| crystal | space group | system | method | nearest-neighbour Zr–As distance, charge state +1 [Å] | magnitude of the Zr displacement from its lattice site for defect charge +1 [Å] |
|---|---|---|---|---|---|
| ordered Ga₀.₈₇₅Al₀.₁₂₅As | No. 216 | Zr incorporated on the Al sublattice (ZrAl), alloy with ordered site occupancies | HSE06 | 2.57 | 0.11 |